| Formula | Symmetry | Functional | Magnetic moment [μB/atom] |
|---|---|---|---|
| GdLu2Cd3 | Cmcm | DFT (r2SCAN) | 1.40 |
| AcCuSi3 | I4mm | DFT (r2SCAN) | 0.00 |